DFT results

| Formula | Symmetry | System | Functional | Remark | Result |
|---|---|---|---|---|---|
| CuAl5 | P-6m2 | neutral Al vacancy (site 3 of 3), 24-atom cell, Cu-rich | LAK | doubtful: it includes the strain energy of another functional's geometry | energy of formation 0.68 eV |
| hexagonal Si3Y5 | No. 193 | lanthanum at the yttrium position (8-fold site), on 1 of 20 sublattice sites | r2SCAN-L | doubtful: it includes the strain energy of another functional's geometry | energy of substitution 0.46 eV |
| tetragonal GeNi6Ti | No. 123 | neutral germanium vacancy defect, 32-atom cell, μi = μi(pure element) | HSE06 | doubtful: it includes the strain energy of another functional's geometry | energy of formation 3.29 eV |
| MnAu5Cu6 | Immm | (001) surface, 17.8 Å film | SevenNet-0 (machine-learned potential) | - | surface formation energy 0.91 J m⁻² |
| orthorhombic B2Fe2NbTa | No. 38 | neutral niobium vacancy defect, supercell of 30 atoms | HSE06 | - | mean density of states in a window of roughly ±0.4 eV centred on EF 0.269 states/eV per atom; spin polarization P close to the Fermi level -19.06 %; total spin moment per cell 24.88 μ_B; max. atomic spin moment ms 3.072 μ_B |
| tetragonal SnZr2 | No. 140 | neutral zirconium vacancy defect, 24-site supercell, μ_Zr at the Zr-rich limit | r²SCAN | - | energy of formation 3.31 eV |
| Cu3Au-type InNi3 | - | cadmium at the indium position, on 1 of 8 sublattice sites | LDA | - | mean density of states in a window of roughly ±0.4 eV centred on EF 1.309 states/eV per atom; spin polarization P close to the Fermi level -16.99 %; total spin moment per cell 4.05 μ_B; max. atomic spin moment ms 0.185 μ_B |
| tetragonal AlIr4 | No. 87 | (001)-oriented surface, 9.6 Å slab | LDA | doubtful: it includes the strain energy of another functional's geometry | surface formation energy 3.23 J m⁻² |